CuAlC2O6 [R-3], -0.75% biaxial strain in the (0001) plane by DFT (PBEsol) → computed VBM–CBM gap 1.40 eV
LiC [Immm], -2.25% biaxial strain in the (100) plane, other dimensions held by PBE0@PBE → computed VBM–CBM gap 5.41 eV